Calculated properties

Nb4GaGe (niobium gallium germanide) (space group P4/mcc, tetragonal) by vdW-DF2 => theoretical bandgap 0.00 eV
intermetallic MoNiAu2 (space group P4mm, tetragonal), (110) face, t_film = 5.8 Å by r2SCAN => mean distance to the closest neighbouring atom 2.605 angstrom, height difference between the highest and lowest nuclei in the film 4.215 angstrom, min. internuclear distance 2.398 angstrom
H6AlO4I (space group C2/c, monoclinic), Hg-for-Al substitution (Hg_Al), 1 of 4 replaced by r2SCAN => substitution energy 9.46 eV
intermetallic CaAu8Al4 (space group C2/m, monoclinic), neutral Al interstitial (Al_i), periodic cell with 26 atoms by PBEsol => density of states N(E) averaged over approximately EF ± 0.4 eV 0.297 states/eV per atom